CsKAgSb (cesium potassium silver antimonide) (P2$_{1}$/m), under biaxial strain of -2.4% in the (001) plane by MACE-MPA-0 (machine-learned potential) -> energy relative to the unstrained cell 2.242 meV/atom, mean in-plane stress, positive in tension -0.279 GPa
Mg$_{3}$ZnTe$_{4}$ (magnesium zinc telluride) (P$\bar{4}$3m), under biaxial strain of +1.5% in the (111) plane by WC -> energy relative to the unstrained cell 3.044 meV/atom, mean in-plane stress, positive in tension 1.005 GPa
YAl2 (P6/mmm), +2% biaxial strain in the (0001) plane by DFT (LDA) (remark: doubtful) -> energy relative to the unstrained cell 7.895 meV/atom
pyrite-type lead dioxide, +1.5% shear, axes [110] and [001] by DFT-PBEsol -> energy relative to the unstrained cell 0.613 meV/atom, shear stress 1.016 GPa
CsY2TlSe4 (P-6m2), -1% uniaxial strain along [0001] by optB88-vdW -> energy relative to the unstrained cell 0.606 meV/atom, uniaxial stress, positive in tension -0.607 GPa
CaGe$_{3}$S$_{4}$ (Pm), under biaxial strain of +1.2% in the (010) plane by r2SCAN+rVV10 -> energy relative to the unstrained cell 1.414 meV/atom, mean in-plane stress, positive in tension 0.891 GPa
Zn2PN3 (Cmc21), +1% uniaxial strain along [100] by DFT (LDA) -> energy relative to the unstrained cell 0.911 meV/atom, uniaxial stress, positive in tension 2.836 GPa
CaPtAs$_{2}$O$_{8}$ (C2/m), (001) biaxial strain, ε$_{∥}$ = +2%, ε$_{⊥}$ = 0 by DFT-PBEsol -> energy relative to the unstrained cell 5.681 meV/atom, mean in-plane stress, positive in tension 3.413 GPa
rock-salt tin selenide, +1.2% uniaxial deformation along [110] by DFT (LDA) -> energy relative to the unstrained cell 0.660 meV/atom, uniaxial stress, positive in tension 0.756 GPa
Zr$_{3}$AgZn$_{2}$ intermetallic (P4/mmm), under biaxial strain of +0.8% in the (001) plane by PET-MAD-S 1.6 (machine-learned potential) -> energy relative to the unstrained cell 0.207 meV/atom, mean in-plane stress, positive in tension 0.200 GPa
zircon-type LuPO4 (I41/amd), -3% uniaxial strain along [001] by DFT-r2SCAN -> energy relative to the unstrained cell 11.53 meV/atom, uniaxial stress, positive in tension -11.00 GPa
In$_{2}$Al$_{2}$P$_{3}$As (R3m), uniaxial ε_[0001] = +2%, ε$_{⊥}$ = 0 by PET-OMat-S+D3(BJ) (machine-learned potential) -> energy relative to the unstrained cell 3.835 meV/atom, uniaxial stress, positive in tension 2.650 GPa